crystal	symmetry	experiment	theory	result
CuTaF6	P4_2/mcm, No. 132	-	r²SCAN+rVV10	density 6.05 g/cm³; signed distance to the hull of all other phases (positive above) 81 meV/atom; atomisation energy per atom 5.12 eV/atom
ZrTiC	Pmmn, No. 59	-	DFT-r2SCAN	density 5.47 g/cm³; signed distance to the hull of all other phases (positive above) 112 meV/atom; atomisation energy per atom 6.63 eV/atom; N(EF) 0.35 per eV per atom
LuCu6O8	Fm-3m	-	r²SCAN+U	density 5.81 g/cm³; signed distance to the hull of all other phases (positive above) 60 meV/atom
NbCoB2	Pnma, No. 62	-	DFT-PBEsol	density 7.68 g/cm³; signed distance to the hull of all other phases (positive above) 13 meV/atom; N(EF) 0.42 per eV per atom
CoNi	P-6m2, No. 187	-	DFT-r2SCAN	density 9.22 g/cm³; signed distance to the hull of all other phases (positive above) 31 meV/atom; atomisation energy per atom 4.68 eV/atom; N(EF) 0.92 per eV per atom
ordered ScSe0.5S0.5	R3m, No. 160	-	DFT-r2SCAN	density 4.38 g/cm³; signed distance to the hull of all other phases (positive above) 39 meV/atom; N(EF) 0.14 per eV per atom
ScMo2O6	P21/c	-	DFT-r2SCAN	density 5.42 g/cm³; signed distance to the hull of all other phases (positive above) 34 meV/atom; atomisation energy per atom 6.17 eV/atom; N(EF) 0.29 per eV per atom
CsSc2F7	Cmmm, No. 65	-	r²SCAN+rVV10	density 4.02 g/cm³; signed distance to the hull of all other phases (positive above) 1 meV/atom; atomisation energy per atom 5.64 eV/atom
Bi3FeO6	Cmc2_1, No. 36	-	DFT-r2SCAN	density 8.43 g/cm³; signed distance to the hull of all other phases (positive above) 65 meV/atom; atomisation energy per atom 4.18 eV/atom
ZrSi2O6	C2/c, No. 15	-	DFT-r2SCAN	density 3.50 g/cm³; signed distance to the hull of all other phases (positive above) 58 meV/atom; atomisation energy per atom 6.77 eV/atom
Ca5Al9	R-3m, No. 166	-	DFT-r2SCAN	density 2.34 g/cm³; signed distance to the hull of all other phases (positive above) 11 meV/atom; atomisation energy per atom 3.39 eV/atom; N(EF) 0.45 per eV per atom
Fe13Ir3	Pm-3m, No. 221	-	DFT-r2SCAN	density 10.86 g/cm³; signed distance to the hull of all other phases (positive above) 0 meV/atom; atomisation energy per atom 5.26 eV/atom; N(EF) 0.36 per eV per atom
Nb4O5	P4_2/nmc, No. 137	-	DFT-r2SCAN	density 7.02 g/cm³; signed distance to the hull of all other phases (positive above) 14 meV/atom; atomisation energy per atom 6.85 eV/atom
ZrTi2Ni9	R-3m, No. 166	-	DFT-r2SCAN	density 8.34 g/cm³; signed distance to the hull of all other phases (positive above) 21 meV/atom; atomisation energy per atom 5.18 eV/atom; N(EF) 0.23 per eV per atom
Ca5Si3	I4/mcm	density = 2.22 g/cm³ (Cr5B3 type, single crystal, X-ray density)	DFT-r2SCAN	density 2.19 g/cm³; signed distance to the hull of all other phases (positive above) -4 meV/atom; atomisation energy per atom 3.62 eV/atom; N(EF) 0.25 per eV per atom
La3SiSb	Pnma, No. 62	-	r²SCAN+rVV10	density 5.80 g/cm³; signed distance to the hull of all other phases (positive above) 45 meV/atom; atomisation energy per atom 5.03 eV/atom; N(EF) 0.66 per eV per atom
MgCo	Fd-3m	-	DFT-r2SCAN	density 4.54 g/cm³; signed distance to the hull of all other phases (positive above) 42 meV/atom; atomisation energy per atom 3.18 eV/atom; N(EF) 0.75 per eV per atom
DyNiGa	Pnma, No. 62	-	DFT-r2SCAN	density 9.16 g/cm³; signed distance to the hull of all other phases (positive above) -36 meV/atom; N(EF) 0.57 per eV per atom
Eu3Si4P6	P2_1/m, No. 11	-	DFT-r2SCAN	density 4.44 g/cm³; signed distance to the hull of all other phases (positive above) 24 meV/atom; atomisation energy per atom 4.27 eV/atom; N(EF) 0.24 per eV per atom
ScCo2Si2	I4/mmm, No. 139	-	DFT-r2SCAN	density 5.43 g/cm³; signed distance to the hull of all other phases (positive above) -58 meV/atom; atomisation energy per atom 5.27 eV/atom; N(EF) 0.42 per eV per atom
CaIr3Ge2	P6/mmm, No. 191	-	DFT-r2SCAN	density 12.25 g/cm³; atomisation energy per atom 5.76 eV/atom; N(EF) 0.404 per eV per atom
Cu2MgSnTe4	I-42m, No. 121	-	r²SCAN+rVV10	density 5.49 g/cm³; signed distance to the hull of all other phases (positive above) 28 meV/atom; atomisation energy per atom 3.30 eV/atom
ZrW3N4	Pm-3m, No. 221	-	DFT-r2SCAN	density 13.73 g/cm³; atomisation energy per atom 6.37 eV/atom; N(EF) 0.57 per eV per atom
Sc3Ni4Si4	Immm, No. 71	-	DFT-r2SCAN	density 5.16 g/cm³; signed distance to the hull of all other phases (positive above) -1 meV/atom; atomisation energy per atom 5.34 eV/atom; N(EF) 0.42 per eV per atom
SrPdGe3	I4mm	-	r²SCAN+rVV10	density 6.71 g/cm³; signed distance to the hull of all other phases (positive above) -23 meV/atom; atomisation energy per atom 4.30 eV/atom; N(EF) 0.33 per eV per atom
kurgantaite (SrCaB5O9Cl·H2O)	-	-	DFT-r2SCAN	density 3.02 g/cm³; signed distance to the hull of all other phases (positive above) -2 meV/atom; atomisation energy per atom 6.05 eV/atom
SrCaCu(PO4)2	Cm, No. 8	-	r²SCAN+U	density 3.59 g/cm³; signed distance to the hull of all other phases (positive above) 11 meV/atom
SrAs2O6	P-31m, No. 162	-	DFT-r2SCAN	density 4.93 g/cm³; signed distance to the hull of all other phases (positive above) -93 meV/atom; atomisation energy per atom 4.66 eV/atom
xifengite (Fe5Si3)	-	density = 6.46 g/cm³ (Mn5Si3 type)	DFT-r2SCAN	density 6.61 g/cm³; signed distance to the hull of all other phases (positive above) 6 meV/atom; atomisation energy per atom 4.91 eV/atom; N(EF) 0.56 per eV per atom
Li2AgF4	C2/c, No. 15	-	DFT-r2SCAN	density 4.30 g/cm³; signed distance to the hull of all other phases (positive above) 33 meV/atom; atomisation energy per atom 3.70 eV/atom
CaTaN2	R-3m, No. 166	-	DFT-r2SCAN	density 8.61 g/cm³; signed distance to the hull of all other phases (positive above) 16 meV/atom; atomisation energy per atom 6.34 eV/atom; N(EF) 0.31 per eV per atom
CrTa2S6	C2/m, No. 12	-	DFT-r2SCAN	density 5.35 g/cm³; signed distance to the hull of all other phases (positive above) 8 meV/atom; atomisation energy per atom 5.24 eV/atom; N(EF) 0.27 per eV per atom